Computed values

quartz (SiO2) (P3_221), complex formed by a tin atom occupying a silicon lattice site and a vacancy on the oxygen sublattice (Sn_Si–V_O), charge -1, spin 1/2, about C1 symmetry, nucleus: O with 2 Si at 1.61 to 1.62 Å, 3.35 Å from the atom with the most spin | r2SCAN on HSE06 geometries (remark: in a test radical the isotropic part was over 25% off the all-electron value) | ¹⁷O isotropic hyperfine coupling constant: -17.6 MHz | ¹⁷O anisotropic HFCC A_aniso (A∥ = A_iso + 2A_aniso): -1.58 MHz